Simulation summary

Within HSE, a Ga-site vacancy close to the HfO2/GaN(0001) interface (0.9 Å deep in GaN from interface 1, the Ga-polar (0001) face of GaN in contact with HfO2, coordinated by 3 N and 1 O) (remark: one site in one model; this method missed its lab check) is found to have an isotropic 14N hyperfine splitting constant of the atom bearing the most spin density, in the -1 charge state of 18.6 MHz. a near-interface O interstitial at Al2O3 on Al0.25Ga0.75N(0001) (4.8 Å into the Al0.25Ga0.75N from interface 1, the Ga face, (0001), of Al0.25Ga0.75N against Al2O3, bonded to 2 Al + 2 Ga at charge +2, bonded to 3 Al at charge -2) was studied in HSE (remark: one site in one model; the defect moves or rebonds away from this site; this method missed its lab check), where its isotropic 14N hyperfine splitting constant of the atom bearing the most spin density, in the -1 charge state equals 26.1 MHz. Within HSE, a Ga-site vacancy close to the SiO2/GaN(1-100) interface (4.3 Å from interface 2 on the GaN side, site with 4 N neighbors) (remark: one site in one model; this method missed its lab check) is found to have an isotropic 14N hyperfine splitting constant of the atom bearing the most spin density, in the -1 charge state of 18.6 MHz. Within HSE, Ga substituting for Si near the Si3N4/GaN interfaces on both polar faces (0.8 Å into the amorphous Si3N4 from interface 2, the N face, (000-1), of GaN against Si3N4, at a site bonded to 4 N) (remark: one site in one model; this method missed its lab check) is found to have an isotropic 14N hyperfine splitting constant of the atom bearing the most spin density, in the 0 charge state of 35.7 MHz.